First-principles data

bilayer of boron phosphide on WSSe (S-W-Se from the bottom) in AbA Bc stacking, stacking listed bottom to top, anions in uppercase, layers strained to a common in-plane lattice constant | rev-vdW-DF2 (remark: not checked against measurements) | change in electrostatic potential from the bottom vacuum to the top vacuum: 802.7 mV | interlayer shear mode of rigid layers: 30.3 cm-1 | ω_LBM (rigid layers): 56.7 cm-1
parallel bilayer of H-WTe2 on GaS in AbbA AbA stacking, stacking listed bottom to top, anions in uppercase, layers strained to a common in-plane lattice constant | optB86b-vdW (remark: not checked against measurements) | change in electrostatic potential from the bottom vacuum to the top vacuum: 2.3 mV
monolayer MgBr2 on monolayer ZrSe2 in antiparallel AbC BaC stacking, stacking listed bottom to top, anions in uppercase, layers strained to a common in-plane lattice constant | optB86b-vdW (remark: not checked against measurements) | change in electrostatic potential from the bottom vacuum to the top vacuum: 90.4 mV | interlayer shear mode of rigid layers: 12.6 cm-1 | ω_LBM (rigid layers): 31.0 cm-1
bilayer of GaSe-type Ga2SSe (S-Ga-Ga-Se from the bottom) on H-MoTe2 in AbA CaaC stacking, stacking listed bottom to top, anions in uppercase, layers strained to a common in-plane lattice constant | HSE06-D3(BJ) on r²SCAN+rVV10 geometries (remark: not checked against measurements) | change in electrostatic potential from the bottom vacuum to the top vacuum: 269.8 mV
5-layer stack of InSe in AbbA BccB CaaC BccB CaaC stacking, site order: bottom to top, uppercase = anion | HSE06-D3(BJ) on r²SCAN+rVV10 geometries (remark: not checked against measurements) | change in electrostatic potential from the bottom vacuum to the top vacuum: 1.4 mV | vertical electric polarisation P_2D (upwards taken as positive): 0.012 pC/m
AbbA BccB-stacked parallel GaSe bilayer, compressed along the stacking direction at 4 GPa, stacking written bottom first, anions in caps | HSE06-D3(BJ) on r²SCAN+rVV10 geometries (remark: not checked against measurements) | change in electrostatic potential from the bottom vacuum to the top vacuum: -40.1 mV
a bilayer of SnSSe (Se-Sn-S from the bottom) on SnS2 in AbC BaC stacking, sites lettered from the bottom, anions in capitals, strained to a common lattice | rev-vdW-DF2 (remark: not checked against measurements) | change in electrostatic potential from the bottom vacuum to the top vacuum: -246.2 mV | interlayer shear mode of rigid layers: 18.6 cm-1 | ω_LBM (rigid layers): 31.5 cm-1
a parallel bilayer of GaSe-type InTe in AbbA BccB stacking, sites lettered from the bottom, anions in capitals | optB86b-vdW (remark: not checked against measurements) | change in electrostatic potential from the bottom vacuum to the top vacuum: -44.2 mV | interlayer shear mode of rigid layers: 12.5 cm-1 | ω_LBM (rigid layers): 20.4 cm-1 | ΔV (electrostatic potential averaged over atomic sites, top layer − bottom layer): -44.9 mV
a bilayer of GaSe-type GaInS2 (S-Ga-In-S from the bottom) on SnSe2 in AbC BccB stacking, sites lettered from the bottom, anions in capitals, strained to a common lattice | optB86b-vdW (remark: not checked against measurements) | change in electrostatic potential from the bottom vacuum to the top vacuum: -257.6 mV | interlayer shear mode of rigid layers: 14.4 cm-1 | ω_LBM (rigid layers): 27.6 cm-1
antiparallel MgBr2/HfSe2 heterobilayer (MgBr2 on top) at the midpoint between the AbC AcB and AbC BaC stackings, stacking listed bottom to top, anions in uppercase, layers strained to a common in-plane lattice constant | optB86b-vdW (remark: not checked against measurements) | change in electrostatic potential from the bottom vacuum to the top vacuum: 109.9 mV
parallel bilayer of CdI2-type ZnBr2 on PtSe2 midway between AbC AbC and AbC BcA stacking, stacking listed bottom to top, anions in uppercase, layers strained to a common in-plane lattice constant | HSE06-D3(BJ) on r²SCAN+rVV10 geometries (remark: not checked against measurements) | change in electrostatic potential from the bottom vacuum to the top vacuum: 136.3 mV
3-layer stack of α-In2Se3-type In2S3 (fourfold side up) in AcBbA BaCcB CbAaC stacking, site order: bottom to top, uppercase = anion | optB86b-vdW (remark: not checked against measurements; rough, as the gap is nearly or fully closed) | change in electrostatic potential from the bottom vacuum to the top vacuum: 2822.8 mV | vertical electric polarisation P_2D (upwards taken as positive): 24.994 pC/m